Q: What does r²SCAN give for beryllium-site platinum in wurtzite beryllium oxide (remark: the spin is unsure)?
A: The μ_Pt in the PAW sphere at defect charge state q = +1 is 0.58 μ_B and the μ_Pt in the PAW sphere at defect charge state q = -1 is 0.72 μ_B.